First-principles data

Q: What does vdW-DF-cx give for HfSn<sub>3</sub>Si<sub>2</sub>Ge<sub>2</sub>O<sub>16</sub> (Pmm2)?
A: The hole mass (harmonic mean over directions) is 1.442 m_e.

Q: What does DFT-PBE give for K<sub>5</sub>Sr<sub>2</sub>P<sub>3</sub> (I4/mmm)?
A: The hole mass (harmonic mean over directions) is 0.631 m_e, the shear modulus (Hill average) is 11.66 GPa, the Young's modulus (Hill average) is 29.23 GPa, the elastic constant C11 is 36.07 GPa, the elastic constant C12 is 17.60 GPa and the elastic constant C13 is 9.88 GPa.

Task: estimate the DFT (LDA) result for ordered Hf<sub>0.8</sub>Zr<sub>0.2</sub>Se<sub>2</sub> (C2/m).
Answer: hole mass (harmonic mean over directions) 0.488 m_e

Q: What does DFT-PBE give for TaPO<sub>5</sub> (P4/nmm) (remark: doubtful)?
A: The hole mass (harmonic mean over directions) is 2.005 m_e.

Task: estimate the DFT-PBE result for ordered Sn<sub>0.75</sub>Si<sub>0.25</sub>S<sub>2</sub> (C2).
Answer: hole mass (harmonic mean over directions) 1.055 m_e

Q: What does DFT-PBEsol give for ordered KAl<sub>0.5</sub>In<sub>0.5</sub>Te<sub>2</sub> (I-42m)?
A: The hole mass (harmonic mean over directions) is 0.593 m_e, the shear modulus (Hill average) is 12.49 GPa, the Young's modulus (Hill average) is 31.11 GPa, the highest zone-centre vibration of the computed cell is 298.1 cm⁻¹, the energy of mixing from KInTe2 and KAlTe2 in the I4/mcm structure is 2.552 meV/atom and the Poisson's ratio (Hill average) is 0.245.

Task: estimate the DFT-PBEsol result for PbSbAsO6 (P-31c).
Answer: hole mass (harmonic mean over directions) 0.645 m_e

Q: What does PBE+D3(BJ) give for a 2D form of ordered GaTeCl<sub>0.5</sub>I<sub>0.5</sub> (P2/m) (3-layer-thick film)?
A: The hole mass (harmonic mean over directions) is 0.442 m_e.

Task: estimate the DFT (LDA) result for a 2D form of GeBi<sub>2</sub>Te<sub>4</sub> (R-3m) (number of layers: 1).
Answer: hole mass (harmonic mean over directions) 0.600 m_e

Task: estimate the DFT-PBEsol result for SnGe<sub>2</sub>O<sub>6</sub> (C2) (remark: doubtful).
Answer: hole mass (harmonic mean over directions) 5.259 m_e

Task: estimate the r2SCAN+D3(BJ) result for a 2D form of ordered W<sub>0.75</sub>Mo<sub>0.25</sub>S<sub>1.75</sub>Te<sub>0.25</sub> (Cm) (number of layers: 1) (remark: doubtful).
Answer: hole mass (harmonic mean over directions) 0.471 m_e

Task: estimate the PBEsol+D3 result for Cd<sub>4</sub>ZnHgTe<sub>6</sub> (Pm).
Answer: hole mass (harmonic mean over directions) 0.126 m_e and energy of mixing from Cd2HgTe3 and Cd2ZnTe3 in the Pm structure 2.382 meV/atom

Task: estimate the DFT-PBEsol result for ordered Na<sub>0.625</sub>Li<sub>0.375</sub>F (I4/mmm).
Answer: hole mass (harmonic mean over directions) 2.317 m_e

Task: estimate the PBE+D3(BJ) result for a 2D form of ordered In<sub>0.5</sub>Ga<sub>0.5</sub>Se (P-3m1) (2-layer-thick film).
Answer: hole mass (harmonic mean over directions) 2.332 m_e

Task: estimate the DFT-PBE result for Sn5GeN8 (Pm) (remark: doubtful).
Answer: hole mass (harmonic mean over directions) 1.995 m_e

Task: estimate the DFT-PBE result for GeCN<sub>2</sub>O (Cc) (remark: doubtful).
Answer: hole mass (harmonic mean over directions) 1.969 m_e